Mn6N [C2/m], (131) surface
functional: RPBE
remark: relaxed again to a b axis 10% shorter than its try's
RPBE-calculated hydrogen adsorption energy ΔE_H*: -0.54 eV

CuAsTe (010) surface [Pnma]
functional: r²SCAN+rVV10
surface energy: 0.53 J/m2

Pb16MnZr15O48 [P1]
functional: DFT-HSE06
theoretical band gap Eg: 2.98 eV

MgPd7As2 [I4/mmm]
functional: DFT-r2SCAN
bulk modulus: 148 GPa

Cu2SnSeS2 [Cc]
functional: DFT-r2SCAN
mass density: 5.13 g/cc
energy relative to competing phases: 18 meV atom⁻¹
cohesive energy (E_coh): 3.65 eV per atom

V3SeCl7 [P63mc], (10-10) surface
functional: DFT-r2SCAN
surface energy: 0.37 J/m2

GeS2 [I-42d], neutral sulfur-site vacancy, S-rich growth conditions
functional: DFT-r2SCAN
energy of formation: 1.59 eV

RuRh4 [R-3m], (0001) surface
functional: RPBE
RPBE-calculated adsorption energy E_ads for CO: -1.674 eV